Calculated properties

When a neutral missing O atom (site 3 of 3) in orthorhombic Ba2Lu2O5 [Ima2, orthorhombic] (36 atoms per supercell) is calculated with r2SCAN meta-GGA, the maximum host-atom displacement Δr_max is 0.169 Å. We ran r2SCAN meta-GGA on a neutral missing O atom in tetragonal NaCd2GaO4 [I-42m, tetragonal] (40 atoms per supercell) and found that its maximum host-atom displacement Δr_max is 0.357 Å.